Calculated properties

formula, space group, theory, remark, enthalpy of mixing ΔH_mix from the P-6m2 end members Rb4KNaAs2 and Cs4KNaAs2 [meV atom⁻¹]
Cs3RbKNaAs2, P3m1, MS1, doubtful: it includes the strain energy of another functional's geometry, 3.178